InGaN2 (P3m1), (11-20) surface, 6.6 Å film by HSE06@PBE -> EA 4.24 eV